Relaxed structures from a DFT study of B on Al's site at the Al core of the 30° Shockley partial in AlAs (F-43m)

They can include metastable forms and reference structures, such as a clean host or a free molecule. Learned potentials proposed many of the starting structures, and made any amorphous part.

The defect in the dipole's cell (Al287As288B, charge +2), relaxed in r2SCAN:
576
Lattice="21.4726 -19.6914 0.9582 20.3661 19.6914 -0.876 0 0 16.0645" pbc="T T T"
As 12.511 9.42 -0.376
Al 14.844 10.241 -0.262
Al 28.772 10.226 -0.309
As 17.214 6.146 -0.203
As 24.184 6.135 -0.168
Al 19.538 6.956 -0.169
Al 26.49 6.955 -0.226
As 19.51 9.413 -0.187
As 26.464 9.406 -0.231
Al 21.831 10.226 -0.181
As 14.864 12.715 -0.249
Al 17.203 13.515 -0.165
Al 24.147 13.499 -0.178
As 21.945 2.857 -0.083
Al 17.284 3.69 -0.133
Al 24.249 3.681 -0.11
As 21.831 12.685 -0.15
As 17.26 15.981 -0.082
As 24.167 15.957 -0.104
Al 19.6 16.809 -0.054
Al 15.239 0.416 0.043
Al 22.081 0.403 0.047
As 12.994 -0.462 0.128
As 19.772 -0.414 0.058
Al 26.935 -2.86 0.226
Al 13.017 -2.925 0.281
As 29.345 -6.948 0.383
As 31.695 -3.592 0.36
Al 10.745 -6.311 0.463
Al 31.67 -6.094 0.47
As 10.78 -3.9 0.469
As 8.405 -7.025 0.595
Al 6.101 -2.906 0.709
Al 34.054 -2.891 0.782
As 6.142 -0.432 0.849
As 41.232 -0.416 1.049
Al 3.902 0.442 0.953
As 34.327 -0.428 1.123
Al 38.93 0.423 1.097
As 4.233 2.884 1.203
Al 6.595 3.683 1.271
Al 34.601 3.787 1.439
As 6.652 6.145 1.373
As 34.595 6.219 1.497
Al 32.268 0.66 1.566
As 32.279 3.033 1.637
Al 8.999 6.93 1.555
Al 29.974 6.96 1.638
Al 11.343 10.258 1.609
As 11.439 2.817 1.665
As 13.705 6.14 1.71
As 29.954 9.411 1.668
As 9.593 -0.617 1.757
Al 13.762 3.679 1.787
Al 27.708 3.697 1.816
As 20.705 6.136 1.847
As 27.669 6.146 1.772
Al 16.034 6.962 1.79
Al 23.02 6.951 1.839
As 16.015 9.427 1.761
As 22.991 9.407 1.824
Al 18.345 10.233 1.817
Al 25.304 10.22 1.784
As 18.357 12.697 1.846
As 25.298 12.674 1.813
As 18.458 2.864 1.898
As 25.424 2.856 1.899
Al 20.774 3.68 1.911
Al 20.683 13.512 1.866
As 20.73 15.974 1.948
Al 23.054 16.804 1.929
As 23.301 -0.417 2.048
As 30.195 -0.41 2.037
Al 25.613 0.407 2.011
As 16.311 -0.415 2.105
Al 11.785 0.402 2.055
Al 18.615 0.411 2.062
As 18.752 -16.812 2.193
Al 21.078 -15.983 2.16
As 21.143 -13.523 2.24
As 21.095 -3.685 2.184
Al 16.442 -2.872 2.212
Al 23.413 -2.873 2.188
Al 16.546 -12.675 2.298
Al 23.47 -12.705 2.252
As 16.538 -10.226 2.327
As 23.495 -10.243 2.282
Al 18.854 -9.413 2.282
Al 25.824 -9.43 2.327
As 18.831 -6.958 2.267
As 25.822 -6.964 2.3
Al 14.184 -6.168 2.348
Al 21.149 -6.143 2.251
As 14.143 -3.71 2.307
As 28.124 -3.679 2.279
Al 30.459 -2.872 2.328
Al 28.15 -6.15 2.37
Al 9.564 -3.019 2.395
As 30.493 -10.28 2.469
Al 11.898 -9.458 2.457
As 11.883 -7.012 2.492
As 32.834 -6.947 2.513
Al 7.242 -6.214 2.613
Al 35.178 -6.169 2.72
As 7.254 -3.762 2.667
Al 7.494 0.411 2.735
As 35.227 -3.695 2.804
Al 37.583 -2.89 2.896
As 2.817 -0.422 2.966
Al 0.523 0.422 3.019
As 37.761 -0.423 3.1
Al 35.501 0.47 3.168
As 7.817 2.821 3.264
As 35.671 2.91 3.435
Al 33.447 6.999 3.534
Al 10.187 3.588 3.607
As 10.18 6.073 3.592
As 12.51 9.417 3.642
Al 31.09 3.79 3.676
As 31.126 6.215 3.661
Al 12.509 6.937 3.696
Al 28.788 10.222 3.692
As 14.944 2.857 3.834
As 28.847 2.888 3.846
As 17.208 6.139 3.813
As 24.195 6.134 3.842
Al 19.534 6.953 3.847
Al 26.5 6.96 3.786
As 19.511 9.413 3.827
As 26.474 9.412 3.779
Al 14.842 10.236 3.762
Al 21.832 10.229 3.834
As 14.861 12.708 3.786
Al 24.161 13.509 3.835
As 21.953 2.857 3.926
Al 17.274 3.679 3.886
Al 24.255 3.68 3.903
As 21.842 12.691 3.863
Al 17.198 13.512 3.857
As 17.247 15.977 3.947
As 24.213 15.974 3.907
Al 22.116 0.404 4.043
Al 28.997 0.453 4.025
Al 19.583 16.804 3.969
As 19.814 -0.417 4.059
As 26.733 -0.428 4.071
Al 15.087 0.408 4.08
As 22.213 -16.811 4.164
Al 17.63 -15.97 4.221
Al 24.55 -15.985 4.176
As 17.615 -3.694 4.214
As 24.588 -3.694 4.221
Al 19.922 -2.872 4.183
As 12.749 -0.431 4.191
As 17.674 -13.514 4.295
As 24.624 -13.526 4.263
Al 19.995 -12.696 4.258
Al 26.959 -12.715 4.33
As 20.006 -10.237 4.289
As 26.992 -10.248 4.348
Al 15.381 -9.426 4.348
Al 22.328 -9.423 4.287
As 15.358 -6.975 4.34
As 22.313 -6.963 4.269
Al 24.637 -6.155 4.295
Al 17.668 -6.15 4.277
Al 12.959 -2.886 4.3
Al 26.911 -2.885 4.258
As 13.072 -10.257 4.437
As 29.337 -6.96 4.405
As 31.687 -3.621 4.41
Al 29.327 -9.44 4.455
Al 10.692 -6.155 4.484
Al 31.667 -6.119 4.499
As 10.647 -3.664 4.498
As 8.402 -7.014 4.602
Al 6.172 -2.904 4.719
Al 34.046 -2.891 4.815
As 6.422 -0.436 4.814
Al 4.079 0.41 4.938
As 41.178 -0.421 5.083
As 34.304 -0.419 5.153
Al 38.886 0.425 5.152
As 4.262 2.866 5.208
Al 6.613 3.671 5.27
As 6.66 6.136 5.377
Al 34.593 3.778 5.487
As 34.593 6.213 5.532
Al 9.002 6.927 5.565
Al 11.344 10.255 5.629
Al 32.249 0.663 5.678
As 11.396 2.787 5.706
As 32.266 3.042 5.69
As 13.693 6.12 5.73
Al 29.956 6.994 5.695
As 29.946 9.436 5.693
Al 13.74 3.653 5.812
As 27.658 6.155 5.795
Al 16.027 6.948 5.808
As 16.014 9.414 5.779
As 22.991 9.403 5.836
Al 18.345 10.227 5.832
Al 25.305 10.215 5.797
As 25.294 12.667 5.83
As 18.465 2.863 5.908
As 25.406 2.856 5.923
Al 20.779 3.678 5.924
Al 27.686 3.708 5.859
As 20.709 6.134 5.859
Al 23.023 6.948 5.85
As 18.361 12.69 5.86
Al 20.687 13.509 5.878
Al 23.061 16.807 5.93
Al 18.632 0.41 6.042
As 20.738 15.971 5.954
As 16.334 -0.421 6.056
As 23.254 -0.425 6.079
As 30.168 -0.421 6.077
Al 25.548 0.404 6.064
As 18.738 -16.811 6.221
Al 21.066 -15.982 6.182
As 21.083 -3.692 6.207
Al 16.444 -2.876 6.21
Al 23.397 -2.88 6.211
As 21.137 -13.524 6.26
Al 16.542 -12.678 6.322
Al 23.463 -12.702 6.271
As 23.49 -10.242 6.299
Al 18.851 -9.416 6.303
Al 25.819 -9.433 6.347
As 18.825 -6.961 6.29
As 25.814 -6.969 6.319
Al 14.189 -6.171 6.348
Al 21.142 -6.149 6.272
As 14.145 -3.715 6.284
As 28.108 -3.688 6.305
Al 11.658 0.387 6.273
As 16.534 -10.228 6.351
Al 11.897 -9.456 6.445
As 11.886 -7.013 6.44
Al 28.143 -6.158 6.392
Al 30.441 -2.883 6.372
As 30.494 -10.284 6.485
As 32.833 -6.953 6.541
Al 7.24 -6.23 6.634
Al 9.538 -3.017 6.631
Al 35.169 -6.15 6.748
As 7.233 -3.782 6.716
As 35.203 -3.672 6.85
Al 37.564 -2.881 6.923
As 2.848 -0.416 6.914
Al 0.548 0.42 6.993
Al 7.364 0.435 6.955
As 37.691 -0.414 7.147
As 9.538 -0.61 7.253
Al 35.399 0.457 7.31
As 7.779 2.855 7.301
As 35.651 2.902 7.482
Al 10.165 3.605 7.637
As 10.172 6.085 7.611
Al 33.43 7.017 7.563
As 31.12 6.203 7.691
Al 12.507 6.938 7.712
As 12.512 9.416 7.658
Al 28.773 10.224 7.717
As 14.968 2.858 7.847
Al 31.094 3.764 7.762
As 17.216 6.144 7.828
Al 26.489 6.958 7.812
As 19.512 9.411 7.842
As 26.464 9.408 7.799
Al 14.844 10.238 7.776
Al 21.833 10.223 7.849
As 14.867 12.711 7.799
As 21.942 2.855 7.948
As 28.836 2.889 7.866
Al 17.287 3.688 7.898
Al 24.244 3.678 7.929
As 24.184 6.132 7.862
Al 19.54 6.953 7.862
As 21.834 12.682 7.879
Al 17.205 13.512 7.869
Al 24.149 13.497 7.85
As 24.169 15.955 7.924
As 17.263 15.976 7.952
Al 19.601 16.806 7.979
As 19.77 -0.415 8.086
As 26.718 -0.425 8.084
Al 15.243 0.416 8.074
Al 22.078 0.4 8.074
Al 28.987 0.454 8.063
As 22.226 -16.814 8.17
Al 24.561 -15.988 8.179
As 17.595 -3.688 8.234
As 24.578 -3.698 8.238
Al 19.906 -2.87 8.202
As 12.997 -0.462 8.159
Al 17.609 -15.978 8.25
As 17.67 -13.521 8.316
As 24.627 -13.529 8.271
Al 19.99 -12.701 8.278
Al 26.965 -12.725 8.34
As 20.005 -10.243 8.306
Al 22.326 -9.427 8.305
As 22.31 -6.968 8.286
Al 24.632 -6.158 8.313
Al 17.656 -6.146 8.296
Al 13.018 -2.925 8.312
Al 26.895 -2.88 8.281
As 26.993 -10.257 8.363
Al 15.369 -9.418 8.368
As 15.342 -6.964 8.36
As 29.336 -6.964 8.423
As 31.684 -3.614 8.436
As 13.051 -10.227 8.457
Al 29.327 -9.443 8.471
Al 10.746 -6.311 8.494
Al 31.662 -6.106 8.519
As 10.781 -3.9 8.5
As 8.406 -7.026 8.621
Al 6.104 -2.908 8.737
Al 34.03 -2.797 8.864
As 6.144 -0.434 8.877
Al 3.905 0.441 8.981
As 41.232 -0.419 9.083
Al 38.927 0.414 9.146
As 4.235 2.883 9.234
As 34.085 -0.337 9.261
Al 6.597 3.683 9.303
As 6.653 6.144 9.406
Al 34.534 3.765 9.525
As 34.586 6.205 9.545
Al 8.999 6.929 9.588
Al 11.346 10.256 9.644
As 11.44 2.817 9.698
As 32.244 2.972 9.733
As 13.706 6.138 9.743
Al 29.95 7.006 9.709
As 29.943 9.447 9.713
As 9.595 -0.617 9.786
Al 13.764 3.678 9.819
As 27.657 6.155 9.814
Al 16.037 6.957 9.822
As 16.019 9.42 9.793
Al 18.349 10.23 9.848
Al 25.305 10.221 9.817
As 25.299 12.675 9.844
As 18.459 2.862 9.93
As 25.409 2.859 9.943
Al 20.774 3.678 9.946
Al 27.695 3.704 9.889
As 20.706 6.134 9.879
Al 23.021 6.95 9.872
As 22.992 9.406 9.855
As 18.363 12.692 9.876
Al 20.688 13.509 9.897
As 20.737 15.97 9.977
Al 23.059 16.802 9.959
As 16.313 -0.414 10.138
As 23.259 -0.423 10.094
As 30.105 -0.423 10.058
Al 11.786 0.402 10.086
Al 18.618 0.41 10.096
Al 25.556 0.406 10.083
As 18.758 -16.819 10.227
Al 21.078 -15.986 10.191
As 21.082 -3.691 10.22
Al 16.443 -2.871 10.245
Al 23.397 -2.878 10.229
As 21.142 -13.527 10.275
Al 16.532 -12.682 10.337
Al 23.468 -12.709 10.285
As 23.49 -10.249 10.315
Al 18.849 -9.418 10.317
As 18.825 -6.962 10.301
As 25.809 -6.975 10.334
Al 21.142 -6.148 10.287
As 14.144 -3.706 10.34
As 28.089 -3.699 10.318
As 16.534 -10.231 10.362
Al 25.817 -9.438 10.36
Al 14.184 -6.164 10.382
Al 28.134 -6.16 10.405
Al 9.565 -3.019 10.426
Al 30.401 -2.843 10.367
As 30.495 -10.281 10.504
Al 11.896 -9.448 10.497
As 11.883 -7.003 10.527
As 32.84 -6.953 10.549
Al 7.243 -6.214 10.642
As 7.255 -3.762 10.697
Al 32.168 0.688 10.671
Al 35.174 -6.142 10.756
As 35.223 -3.666 10.847
Al 7.494 0.41 10.766
Al 37.585 -2.888 10.928
As 2.828 -0.424 10.995
Al 0.537 0.421 11.045
As 37.766 -0.431 11.143
Al 35.476 0.398 11.22
As 7.817 2.82 11.297
As 35.692 2.865 11.456
Al 10.188 3.587 11.639
As 10.181 6.073 11.625
Al 33.434 7.006 11.57
Al 31.127 3.83 11.73
As 31.11 6.253 11.713
Al 12.51 6.936 11.729
As 12.513 9.415 11.674
Al 28.78 10.241 11.737
As 17.209 6.137 11.846
Al 26.495 6.967 11.827
As 26.47 9.419 11.817
Al 14.845 10.235 11.79
As 14.868 12.706 11.805
As 14.944 2.857 11.867
As 28.873 2.879 11.872
Al 17.274 3.678 11.919
Al 24.25 3.682 11.946
As 24.19 6.138 11.88
Al 19.535 6.952 11.88
As 19.513 9.412 11.86
Al 21.834 10.228 11.866
As 21.844 12.69 11.896
Al 17.204 13.508 11.886
Al 24.162 13.51 11.868
As 24.214 15.974 11.94
As 21.948 2.858 11.966
As 17.26 15.97 11.971
Al 19.592 16.801 11.996
As 19.806 -0.417 12.101
As 26.708 -0.418 12.122
Al 15.088 0.409 12.113
Al 22.104 0.406 12.094
Al 28.994 0.414 12.063
As 22.221 -16.811 12.193
Al 17.623 -15.978 12.248
Al 24.555 -15.984 12.207
As 17.613 -3.695 12.25
Al 19.919 -2.872 12.22
As 12.749 -0.429 12.223
As 17.674 -13.521 12.326
As 24.627 -13.524 12.296
Al 19.992 -12.698 12.291
As 20.005 -10.24 12.322
Al 22.327 -9.423 12.32
As 22.312 -6.964 12.303
Al 24.635 -6.153 12.33
Al 17.667 -6.15 12.312
As 24.582 -3.694 12.257
Al 12.959 -2.883 12.333
Al 26.9 -2.867 12.295
Al 26.961 -12.711 12.362
As 26.996 -10.244 12.381
Al 15.379 -9.424 12.382
As 15.358 -6.973 12.374
As 29.344 -6.951 12.433
As 31.699 -3.609 12.405
As 13.073 -10.25 12.473
Al 29.329 -9.432 12.487
Al 10.69 -6.148 12.519
Al 31.671 -6.099 12.521
As 10.646 -3.659 12.532
As 8.397 -6.999 12.641
Al 6.173 -2.904 12.751
Al 34.026 -2.775 12.825
As 6.425 -0.437 12.846
B 32.277 0.71 12.917
Al 4.082 0.411 12.97
As 41.206 -0.425 13.108
As 34.128 -0.287 13.215
Al 38.923 0.425 13.162
As 4.263 2.868 13.241
Al 6.614 3.673 13.302
As 6.663 6.139 13.41
Al 34.549 3.715 13.467
As 34.578 6.166 13.548
As 32.301 2.75 13.585
Al 9.004 6.931 13.597
As 11.396 2.787 13.739
Al 29.95 7.013 13.728
As 29.942 9.452 13.735
Al 11.347 10.262 13.657
Al 13.739 3.654 13.845
As 13.694 6.12 13.763
As 27.658 6.154 13.828
Al 16.027 6.949 13.839
As 16.015 9.414 13.809
Al 25.302 10.218 13.834
As 30.527 -0.245 13.921
As 18.462 2.864 13.944
Al 27.706 3.7 13.862
As 20.706 6.136 13.895
Al 23.021 6.951 13.886
As 22.989 9.406 13.872
Al 18.346 10.227 13.864
As 18.362 12.69 13.893
As 25.292 12.67 13.866
Al 20.688 13.509 13.911
As 25.417 2.861 13.959
Al 20.776 3.68 13.96
As 20.739 15.971 13.988
Al 23.062 16.808 13.964
As 16.331 -0.42 14.092
As 23.261 -0.421 14.128
Al 18.628 0.411 14.081
Al 25.559 0.408 14.109
As 18.755 -16.809 14.242
Al 21.076 -15.977 14.21
As 21.085 -3.691 14.243
Al 16.442 -2.875 14.244
Al 23.401 -2.876 14.247
As 21.146 -13.518 14.29
Al 16.525 -12.699 14.346
Al 23.471 -12.692 14.302
As 23.502 -10.23 14.33
Al 18.846 -9.422 14.335
As 18.824 -6.965 14.323
As 25.842 -6.941 14.348
Al 21.142 -6.149 14.305
As 14.144 -3.714 14.318
As 28.173 -3.621 14.319
Al 30.506 -2.724 14.325
Al 11.657 0.388 14.306
As 16.529 -10.244 14.381
Al 25.832 -9.412 14.377
Al 14.188 -6.169 14.381
Al 28.174 -6.107 14.414
As 30.498 -10.279 14.516
Al 11.896 -9.451 14.477
As 11.885 -7.008 14.473
As 32.839 -6.944 14.561
Al 7.237 -6.224 14.674
Al 9.536 -3.015 14.665
Al 35.175 -6.14 14.753
As 7.231 -3.777 14.753
As 35.22 -3.659 14.821
Al 37.581 -2.877 14.938
As 2.854 -0.416 14.948
Al 0.556 0.422 15.024
Al 7.362 0.435 14.99
As 37.732 -0.413 15.142
Al 35.452 0.474 15.18
As 9.537 -0.609 15.289
As 7.778 2.855 15.334
As 35.674 2.909 15.47
Al 31.161 3.681 15.604
As 10.172 6.087 15.643
Al 33.436 7.006 15.564
Al 10.164 3.606 15.669
As 31.146 6.142 15.673
Al 12.506 6.941 15.744
Al 29.157 0.46 15.922
As 14.966 2.859 15.88
As 28.879 2.89 15.872
As 26.841 -0.404 16.084
As 22.227 -16.811 16.203
Al 24.562 -15.985 16.212
Al 19.907 -2.869 16.235
Al 17.625 -15.97 16.265
As 17.677 -13.515 16.34
As 24.631 -13.524 16.303
Al 19.996 -12.694 16.305
As 20.012 -10.236 16.337
Al 22.334 -9.418 16.336
As 22.324 -6.957 16.316
Al 17.656 -6.146 16.328
Al 24.649 -6.143 16.34
As 17.596 -3.689 16.266
As 24.61 -3.68 16.266
Al 26.968 -12.719 16.371
As 26.999 -10.248 16.394
Al 15.369 -9.423 16.395
As 15.342 -6.968 16.391
As 13.053 -10.236 16.482
Al 29.331 -9.432 16.499
